compound	space group	system	functional	remark	isotropic ¹³C hyperfine coupling a [MHz]	axial ¹³C hyperfine coupling b (A∥ = a + 2b) [MHz]	net spin on the atom (in its Voronoi cell) [electrons]
4H-SiC	P63mc	P on Si's site next to interstitial H, 4H polytype, charge +1, spin 1/2, on the hexagonal site of Si, about C3v symmetry, nucleus: C with 1 H at 1.09 Å and 3 Si at 1.86 Å, 2.84 Å from the atom with the most spin	PBEsol on HSE06 geometries	this charge is never the stable one	21.6	5.86	0.041